Computed values

Calculations on rhombohedral Fe3IrSi4 (space group #146) with LDA (remark: doubtful: it includes the strain energy of another functional's geometry) yield a formation enthalpy of -0.66 eV/atom.